amorphous multicomponent oxide with In, Ga and Zn cations in a mole ratio of 3:2:1, O atom (bonded to 3 In; 3.78 Å from the defect) at an O vacancy holding two H (charge +2; as one H on metal and a hydroxyl; the missing O was bonded to 2 In, 1 Ga and 1 Zn; nearest metals Zn at 1.8 Å, Ga at 1.9 Å, In at 2.8 Å, In at 2.8 Å and In at 3.2 Å) by LAK on r²SCAN geometries (remark: such values missed their lab check; a learned potential made the glass) -> oxygen-17 quadrupolar coupling C_Q 4.68 MHz